| formula | system | functional | remark | result |
|---|---|---|---|---|
| wurtzite Al0.67Sc0.33N(0001) capacitor with short-circuited Mo(110) electrodes | 8 cation planes thick, ordered alloy with zigzag chains of the rarer cation, bcc Mo strained to fit the film, single domain, with Ga in place of all the outermost cations at its top interface, polarized toward the top interface | r2SCAN+rVV10 | the same calculation in HSE06 missed its lab check | electron Schottky barrier height with polarization pointing away from the interface 0.94 eV; conduction-band offset from the electrode Fermi level (P toward the interface) 2.05 eV; hole Schottky barrier height with polarization pointing away from the interface 2.39 eV; p-type Schottky barrier with polarisation pointing towards the interface 1.28 eV |
| short-circuited Pt(110)/Hf0.5Zr0.5O2(001)/Pt(110) capacitor with a monoclinic (P21/c) film | 8 cation planes thick, ordered alloy, clamped to the polar phase's lattice, twofold axis a along the polar phase's long axis, fcc Pt strained to fit the film, abrupt single-domain model | RPBE on r2SCAN+rVV10 geometries | the same calculation in HSE06 missed its lab check; the electrode is strained by up to 5.7%; an electrode reconstructed | electron barrier height averaged over both interfaces 1.76 eV; mean VBO of the two electrode interfaces (EF − EV) 2.17 eV |
| short-circuited CoSi2(001)/Hf0.5Zr0.5O2(001)/CoSi2(001) capacitor with a ferroelectric Pca2_1 film and Si-terminated electrodes | 8 cation planes thick, ordered alloy, fluorite-type CoSi2 strained to fit the film, abrupt single-domain model, polarization counted from cubic fluorite, with 1 O added for each outermost cation at its top interface, polarized away from the top interface | LDA on r2SCAN+rVV10 geometries | the same calculation in HSE06 missed its lab check; the electrode is strained by up to 5.1% | electron Schottky barrier height with polarization pointing away from the interface 1.14 eV; conduction-band offset from the electrode Fermi level (P toward the interface) 1.20 eV; hole Schottky barrier height with polarization pointing away from the interface 2.83 eV; p-type Schottky barrier with polarisation pointing towards the interface 2.77 eV |
| a shorted capacitor of polar (Pca21) Hf0.5Zr0.5O2 (111) between Ru(0001) electrodes | 6 cation planes thick, ordered alloy, hcp Ru strained to fit the film, abrupt single-domain model, polarization counted from cubic fluorite, with W in place of the metal of the electrode's first plane at its top interface, polarized away from the top interface | TASK on r2SCAN+rVV10 geometries | the same calculation in HSE06 missed its lab check | electron Schottky barrier height with polarization pointing away from the interface 1.87 eV; conduction-band offset from the electrode Fermi level (P toward the interface) 2.42 eV; hole Schottky barrier height with polarization pointing away from the interface 3.43 eV; p-type Schottky barrier with polarisation pointing towards the interface 2.88 eV |
| MFM capacitor at 0 V (ferroelectric: Pca21 Hf0.5Zr0.5O2 (111), both electrodes: Rh (111)) | 6 cation planes thick, ordered alloy, fcc Rh strained to fit the film, abrupt single-domain model, polarization counted from cubic fluorite, with 1 O added for each outermost cation at its top interface, polarized toward the top interface | LDA on r2SCAN+rVV10 geometries | the same calculation in HSE06 missed its lab check | electron Schottky barrier height with polarization pointing away from the interface 1.85 eV; conduction-band offset from the electrode Fermi level (P toward the interface) 2.52 eV; hole Schottky barrier height with polarization pointing away from the interface 2.14 eV; p-type Schottky barrier with polarisation pointing towards the interface 1.47 eV |
| shorted metal-ferroelectric-metal structure of Pca2_1 ZrO2(001) with W(110) as top and bottom electrodes | 8 cation planes thick, bcc W strained to fit the film, abrupt single-domain model, polarization counted from cubic fluorite, with 1 O removed for each outermost cation at its top interface, polarized toward the top interface | PBEsol with a finer k-mesh on r2SCAN+rVV10 geometries | the same calculation in HSE06 missed its lab check | electron Schottky barrier height with polarization pointing away from the interface 1.16 eV; conduction-band offset from the electrode Fermi level (P toward the interface) 0.41 eV; hole Schottky barrier height with polarization pointing away from the interface 2.69 eV; p-type Schottky barrier with polarisation pointing towards the interface 3.45 eV |
| shorted capacitor of monoclinic (P21/c) HfO2 (001) between RuAl(110) electrodes | 8 cation planes thick, clamped to the polar phase's lattice, twofold axis a along the polar phase's long axis, CsCl-type RuAl strained to fit the film, abrupt single-domain model | RPBE on r2SCAN+rVV10 geometries | the same calculation in HSE06 missed its lab check | electron barrier height averaged over both interfaces 1.42 eV; mean VBO of the two electrode interfaces (EF − EV) 2.83 eV |
| polar o-phase (Pca21) Hf0.5Zr0.5O2(001) with RuAl(110) top and bottom contacts shorted together | 8 ML (cation planes), ordered, CsCl-type RuAl strained in-plane to the film, sharp interfaces, single domain, cubic-fluorite reference for P, 1/2 extra O per terminal cation at the top interface, P toward the top interface | RPBE on r2SCAN+rVV10 geometries | the same calculation in HSE06 missed its lab check | electron Schottky barrier height with polarization pointing away from the interface 1.42 eV; conduction-band offset from the electrode Fermi level (P toward the interface) 1.49 eV; hole Schottky barrier height with polarization pointing away from the interface 2.73 eV; p-type Schottky barrier with polarisation pointing towards the interface 2.66 eV |